Simulation summary

Task: estimate the DFT-r2SCAN result for Sn_Al in AlCTa₂ [#194].
Answer: atomic magnetic moment of tin 0 μ_B, V_rel 4.8 Å³, minimum Sn-Ta distance 2.87 Å and minimum Sn-Al distance 3.15 Å